We ran LDA on an SnS-type monolayer of SnSe (at -2% strain along the armchair axis with the other axis held, relaxed from a polar start) (remark: not checked against measurements; it has no polar well) and found that its lattice parameter (armchair) is 4.113 Å, its zigzag lattice parameter a_zz is 4.198 Å, its thickness d (outermost atomic plane to outermost atomic plane) is 2.73 Å, its off-center displacement of the metal ions along the armchair axis is -0.001 Å, its 2D normal stress along the armchair axis (tension positive, compression negative) is -1.18 N/m and its 2D stress σ along the zigzag direction (σ > 0 for tension) is -0.73 N/m.